| crystal | space group | system | method | remark | result |
|---|---|---|---|---|---|
| quartz (SiO2) | P3221 | complex of Mg substituting for Si and P substituting for Si | r²SCAN | the host may rearrange around Mg_Si–P_Si(+2); the host may rearrange around Mg_Si(+1); a lower state of Mg_Si(+1) may be missing | E_bind (Mg_Si^• + P_Si^• ⇌ (Mg_Si–P_Si)^••, positive = bound) 0.35 eV |
| wurtzite GaN | P63mc | complex of C substituting for N and Cd substituting for Ga | HSE | - | E_bind (Fermi level in the middle of the gap, positive = bound) -0.21 eV; E_bind (Fermi level at the conduction band minimum, positive = bound) -0.85 eV; E_bind (neutral defects, positive = bound) 0.86 eV |